First-principles data

## InSbSe₂(112̄0) slab in R3̄m, No. 166, 14.6 Å film
r2SCAN meta-GGA results
surface energy γ: 0.31 J/m2

## LaAuZnAs₂(112̄0) slab in P3m1, No. 156, 8.6 Å film
r2SCAN meta-GGA results
CBM depth below vacuum: 3.18 eV

## MoVS₃Se in Pmm2, No. 25, neutral vacant S site (Va(S)) (site 2 of 3), 24-atom cell
mBEEF results
density of states within about 0.4 eV of the Fermi energy: 0.399 states/eV per atom

## Ta₅Sn, (010)-oriented film, about 14 Å thick ({110} on the underlying cubic axes), with W for the outermost Ta
DFT (PBEsol) results
density of states within about 0.2 eV of the Fermi energy: 0.800 states/eV per atom

## In₂Ga₂BAs₅(112̄0) slab in R3m, No. 160, 6.0 Å film
r2SCAN+D3(BJ) results
remark: doubtful: it includes the strain energy of another functional's geometry
surface energy γ: 0.58 J/m2

## LaYRuCu in F-43m, (110) surface, 9.8 Å film
r2SCAN meta-GGA results
surface energy γ: 0.95 J/m2

## In₅GaP₄As₂ in P3m1, No. 156, neutral As self-interstitial (Asᵢ), 36-atom cell, from the pure elements
PET-OMat-S (machine-learned potential) results
defect formation energy: 2.03 eV

## WFePd₆ in P4/mmm, No. 123, neutral vacant Pd site (Va(Pd)) (next to 4 Fe and 8 Pd), 32-atom cell
HSE12s results
density of states within about 0.4 eV of the Fermi energy: 0.330 states/eV per atom
spin polarisation near the Fermi level: 22.25 %
total magnetic moment per cell: 17.41 Bohr magnetons
max. atomic spin moment m_s: 3.764 Bohr magnetons